Simulation summary

* Ga₂Si₂O₇ (P2₁/c, No. 14): HSE06 calculated least direct gap 5.86 eV
* Cu₂HgTeI₂ (Cmc2₁, No. 36): HSE06 calculated least direct gap 2.01 eV
* Li2Al2VO5 (C2/m): r²SCAN+U calculated least direct gap 2.46 eV
* HgBeF4 (Cmcm): HSE06 calculated least direct gap 4.82 eV, calculated band gap with spin-orbit coupling 4.27 eV
* AlTaO₄ (C2/m, No. 12): r²SCAN+rVV10 calculated least direct gap 4.98 eV
* Rb₃LuH₆ (P2₁/c, No. 14): HSE06 calculated least direct gap 4.17 eV, calculated band gap with spin-orbit coupling 4.08 eV, density 3.33 g/cm³, energy above competing phases 59 meV/atom
* Bi₂Zr₅O₁₃ (P2₁/c, No. 14): HSE06 calculated least direct gap 3.57 eV
* Na₃InSb₂ (Ibam, No. 72): HSE06 calculated least direct gap 0.87 eV, calculated band gap with spin-orbit coupling 0.42 eV
* Sc₂TiO₅ (Cmc2₁, No. 36): HSE06 calculated least direct gap 5.09 eV, density 3.64 g/cm³, energy above competing phases -6 meV/atom
* KB₄C₂N₃ (Cmcm, No. 63): HSE06 calculated least direct gap 2.68 eV
* KAgO (I4/mmm): HSE06 calculated least direct gap 2.90 eV, density 3.99 g/cm³, energy above competing phases -83 meV/atom [lab value: KAgO (tetragonal, I-4): density 4.04 g/cm³ (X-ray density)]
* InAlN2 (Pna21): HSE06 calculated least direct gap 2.82 eV, calculated band gap with spin-orbit coupling 2.81 eV [lab value: Al0.5In0.5N (alloy, wurtzite, P63mc): optical gap 2.56 eV (film, sputtered on sapphire, degenerate n-type 10^20-10^21 cm-3, Burstein-Moss shifted)]